Simulation summary

compound & space group & theory & α_direct at λ = 589 nm [per μm] & ideal solar cell efficiency η (thickness L = 0.5 μm, direct absorption) [%] \\
\hline
rubidium lithium copper chloride Rb2LiCuCl6 & Fm-3m & r2SCAN shifted to the HSE06 gap & 56 & 24.7 \\